First-principles data

MVS run on Cr4Zn2CS [P-3m1] (remark: not the ground state; doubtful) finished: magnetic moment per atom = 0.49 μB/atom